First-principles data

Calculations on Ti₂Pt₃Zn in C2/m with r2SCAN yield an EFG asymmetry parameter η at the Zn site of 0.18.
Calculations on the 193Ir Mössbauer effect in ZrFeIr₄Zn₂ in P4/mmm with r2SCAN yield an Ir quadrupole splitting of -0.65 mm/s, an EFG Vzz (Ir) of -3.97 ×10²¹ V/m² and an EFG asymmetry parameter η at the Ir site of 0.59.
Calculations on vanadium replacing yttrium in tetragonal yttrium oxide fluoride with r2SCAN with HSE06 band edges yield a number of unpaired spins in charge state -4 of 4.
Calculations on LaRhPdSb₂ in P4/nmm with r2SCAN yield a B/G of 4.29, a shear sound velocity of 1.72 km/s, an average speed of sound of 1.95 km/s and a Debye temp. of 206 K.
With DD-RSH-CAM, we obtain for copper on the silicon site in orthorhombic Cu₈SiSe₆ (remark: By its imaginary polar vibration the perfect crystal would distort at 0 K, and these numbers are for the undistorted form) a transition level ε(1−/2−) measured from the VBM of 0.39 eV and a transition level ε(1−/2−) measured down from the CBM of 1.18 eV.
With r2SCAN, we obtain for full-Heusler YbNi₂Sn a mean Bader charge on ytterbium atoms of 1.34 e, a mean Bader charge on nickel atoms of -0.57 e and a mean Bader charge on tin atoms of -0.20 e.
Calculations on the 197Au Mössbauer effect in BaAuSi in P6̄m2 with r2SCAN yield an Au quadrupole splitting of 3.13 mm/s, an EFG Vzz (Au) of 29.5 ×10²¹ V/m² and an EFG asymmetry parameter η at the Au site of 0.00.
With r2SCAN, we obtain for Rh₃Ir₃Pt in R3̄ an EFG Vzz (Pt) of 0.12 ×10²¹ V/m² and an EFG asymmetry parameter η at the Pt site of 0.00.
With r2SCAN+SOC, we obtain for AcMnAsO6 in P312 a local orbital moment on Mn with [1 0 −0.09] as the spin quantisation axis of -0.017 Bohr magnetons and a local orbital moment on Mn with [0.11 0 1] as the spin quantisation axis of -0.016 Bohr magnetons.
Calculations on Li₂Ag₂TiS₄ in I4̄2m with r2SCAN yield a √⟨u_c²⟩ of S at 298 K of 0.137 Å and a √⟨u_⊥c²⟩ of S at 298 K of 0.122 Å.
Calculations on interstitial Y in YSc3Se6 in P21/m (in the growth that favours it most) with r2SCAN with HSE06 band edges (remark: further charges may be stable) yield a formation energy for EF in the middle of the band gap of -0.82 eV.
Calculations on magnesium replacing scandium in Ba₆Sc₂Al₄O₁₅ in P2/c (optimal growth conditions for forming the defect) with r2SCAN with HSE06 band edges (remark: further charges may be stable) yield a formation energy for EF in the middle of the band gap of -0.55 eV.
Calculations on Y₃Ir₂PdIn₃ in P6̄2m with r2SCAN yield an EFG Vzz (Ir) of 31.1 ×10²¹ V/m², an EFG asymmetry parameter η at the Ir site of 0.00, a magnitude of the Ir quadrupole coupling constant of 614 MHz and a highest-frequency Ir NQR line of 307 MHz.
With r2SCAN, we obtain for ScRhAu in P6₃/mmc an EFG Vzz (Au) of -9.44 ×10²¹ V/m², an EFG asymmetry parameter η at the Au site of 0.00, a magnitude of the Au quadrupole coupling constant of 125 MHz and a highest-frequency Au NQR line of 62.5 MHz.
Calculations on the 193Ir Mössbauer spectrum of RhIrPt2 in I-4m2 with r2SCAN yield an Ir quadrupole splitting of 0.37 mm/s, an EFG Vzz (Ir) of 2.39 ×10²¹ V/m² and an EFG asymmetry parameter η at the Ir site of 0.00.
With r2SCAN+SOC, we obtain for Ca3CrTa3N8 in R-3m a local orbital moment on Cr with [0.50 1 −0.27] as the spin quantisation axis of -0.021 Bohr magnetons, a local orbital moment on Ta with [0.50 1 −0.27] as the spin quantisation axis of -0.001 Bohr magnetons and a Cr orbital moment for magnetization along the a axis of -0.019 Bohr magnetons.
Calculations on KCaCrCl₆ in P3̄1c with r2SCAN+SOC yield an orbital contribution to the Cr magnetic moment with spins oriented along the c axis of -0.017 Bohr magnetons and an orbital moment μL of Cr with magnetisation parallel to [1 1̄ 0] of -0.017 Bohr magnetons.
With r2SCAN with HSE06 band edges, we obtain for interstitial oxygen in In₄Sn₃O₁₂ in P1 (optimal growth conditions for forming the defect) a formation energy in the +3 charge state with the Fermi level at the valence band maximum of 0.47 eV.
With r2SCAN, we obtain for La₂Ru₃IrGe₄ in P4̄m2 an EFG Vzz (Ir) of 5.90 ×10²¹ V/m² and an EFG asymmetry parameter η at the Ir site of 0.00.
Calculations on WMnPt6 in P4/mmm with r2SCAN+SOC yield an anisotropy constant K of 0.078 MJ/m³ and an E_MAE of 0.059 meV per magnetic atom.
With r2SCAN+SOC, we obtain for Co₂FeAl in P4/mmm an orbital contribution to the Fe magnetic moment with spins oriented along the c axis of 0.046 Bohr magnetons, a Co orbital moment for magnetization along the a axis of 0.040 Bohr magnetons and a Fe orbital moment for magnetization along the a axis of 0.048 Bohr magnetons.
Calculations on MgIn9Ga2 in P4/mmm with r2SCAN yield an energy above the convex hull of 71 meV/atom.
With r2SCAN+U, we obtain for Sr₄CoIr₃O₁₂ in P1̄ a C66 of 61.8 GPa and a C16 of -0.3 GPa.
With r2SCAN, we obtain for Gd₂Zn(SO₄)₂(TeO₃)₂ in P1̄ (at a temperature of 300 K) a phononic part of the thermal conductivity for heat flow along the crystallographic a axis of 2.5 W/(m·K), a b-direction phonon thermal conductivity kph of 1.8 W/(m·K) and a phonon thermal conductivity parallel to c of 1.8 W/(m·K).
Calculations on N vacancy in Y2ScN3 in Immm (site 4j at 0.5 0 0.16) with HSE06 (remark: By its imaginary polar vibration the perfect crystal would distort at 0 K, and these numbers are for the undistorted form) yield a transition level ε(3+/2+) measured from the VBM of 0.20 eV and a transition level ε(3+/2+) measured down from the CBM of 0.84 eV.
With HSE06, we obtain for nitrogen replacing arsenic in skutterudite iridium triarsenide a transition level ε(1−/2−) measured from the VBM of 0.27 eV and a transition level ε(1−/2−) measured down from the CBM of 0.49 eV.
Calculations on valence-band holes in ordered W₀.₇₅Mo₀.₂₅Se₂ in P6̄m2 with HSE06+SOC yield a thermoelectric power at 900 K and a carrier density of 1e+19 cm⁻³ of 462 uV/K.
With r2SCAN+rVV10 with HSE06 band edges, we obtain for orthorhombic CaH₂ (001) on tetragonal Bi₂O₂Te (112) (remark: this method missed its lab check) a ΔEc (CaH₂ relative to Bi₂O₂Te) of 2.45 eV.
With HSE06+SOC, we obtain for n-type conduction in magnesium hydrogen selenite in P2₁/c a thermoelectric power at 900 K and a carrier density of 1e+18 cm⁻³ of -735 uV/K, a thermoelectric power at 900 K and a carrier density of 1e+19 cm⁻³ of -537 uV/K, a thermoelectric power at 900 K and a carrier density of 1e+20 cm⁻³ of -341 uV/K and a thermoelectric power at 900 K and a carrier density of 1e+21 cm⁻³ of -158 uV/K.
With r2SCAN with HSE06 band edges, we obtain for oxygen on the fluorine site in Sr₃B₆O₁₁F₂ in P2₁ (at (0.34, 0.44, 0.9) on Wyckoff site 2a, growth optimized to form this defect) a formation energy for EF in the middle of the band gap of 0.25 eV.
Calculations on Cr5Si in Cmmm with r2SCAN yield a C12 of 48.0 GPa, a C13 of -2.3 GPa and a C23 of 54.2 GPa.
Calculations on Sr₂ZrMoO₆ in P2₁/c with r2SCAN+U yield a calculated band gap Eg of 1.53 eV.